GGA-PBEsol gives K2NiF4-type Sr2CoO4 (remark: the magnetic order is undecided) a maximum magnetic moment on an individual atom of 1.50 μ_B, a magnetization of 0.27 T, an abs(P(EF)) of 78 % and an energetic preference for ferromagnetism over the lowest-lying alternative ordering of 0.0 meV per magnetic atom.
r2SCAN meta-GGA predicts that MgSiF6 [P312] has a high-frequency dielectric constant ε∞ (r2SCAN) of 1.93.
r2SCAN meta-GGA gives BaO2 [P63/mmc] a theoretical density of 4.75 g/cc, an energy above the convex hull of competing phases of 65 meV/atom and an E_coh per atom of 4.59 eV atom⁻¹. When BaO2 (tetragonal, I4/mmm) is measured, the density is 5.43 g/cm³.
r2SCAN meta-GGA predicts that HfCoSn [P-62m] (no spin) has a formation energy from the elements of -0.35 eV atom⁻¹.